Computed values

At the HSE06 level, Mg$_2$Pt$_3$O$_8$ (R$\bar{3}$m) shows a theoretical band gap of 3.51 eV. According to HSE06, Sm2Ge2O7 (C2/m) has a heat of formation of -2.66 eV atom⁻¹. At the r²SCAN level, Pr$_5$As$_4$S (I4/m) (remark: 4f moments left out) shows a magnetic moment of 0.00 μ_B/atom. According to full matrix elements in PBEsol, on HSE06's bands, CdZnSe$_2$ (P$\bar{4}$m2) has a μ$_e$ from full e–ph matrix elements of 820 cm²/Vs and a full-matrix-element hole mobility of 65 cm²/Vs. According to r2SCAN+rVV10, CoSbS (P213) has a phonon thermal conductivity κ$_{ph}$ in the direction where it is highest, from the Boltzmann equation with r2SCAN at 300 K of 16.38 W/(m·K). At the r²SCAN level, KPt$_2$ (Fd$\bar{3}$m) shows a G of 60 GPa and an elastic modulus of 153 GPa. At the HSE06 level, InAl$_7$N$_8$ (Cm) shows a theoretical band gap of 4.53 eV. At the r2SCAN+rVV10 level, the spinel zinc rhodium oxide(111) surface shows a surface energy σ of 2.00 J m⁻². According to r²SCAN, the Mg$_2$HgCdSe$_4$(101) surface (I$\bar{4}$2m) has a surface energy σ of 0.53 J m⁻². According to r2SCAN+U, CsCuO$_2$ (Cmcm) has a heat of formation of -1.12 eV atom⁻¹. According to r2SCAN+rVV10, Tl$_4$SiS$_4$ (Cc) has a magnetic moment of 0.00 μ_B/atom. According to PBE0, Ba$_2$Sc$_2$O$_5$ (Pbam) has a magnetic moment of 0.00 μ_B/atom. At the r²SCAN level, InAlN$_2$ (Pmc2$_1$) shows a bulk modulus B of 172 GPa. At the r2SCAN, Reuss's bound at 300 K level, RaSr$_2$MgSi$_2$O$_8$ (P$\bar{3}$m1) shows a Reuss bulk modulus K$_R$ at 300 K (r2SCAN) of 102.7 GPa. At the r2SCAN+rVV10 level, silicon monotelluride (R3m) (temperature: 300) (remark: without scattering by electrons) shows a phonon thermal conductivity κ$_{ph}$ in the direction where it is highest, from the Boltzmann equation with r2SCAN at 300 K of 7.31 W/(m·K), an average LTC at 300 K excluding isotope scattering, from r2SCAN Boltzmann transport calculations of 6.81 W/(m·K), a lattice thermal conductivity along the a axis at 300 K from the Boltzmann transport equation with r2SCAN of 7.31 W/(m·K), a b-axis κ$_l$ at T = 300 K obtained by solving the BTE with the r²SCAN functional of 7.31 W/(m·K) and a lattice thermal conductivity along the c axis at 300 K (BTE, r2SCAN) of 5.36 W/(m·K). At the r²SCAN level, Na$_5$BiO$_5$ (C2/m) shows a bulk modulus B of 67 GPa.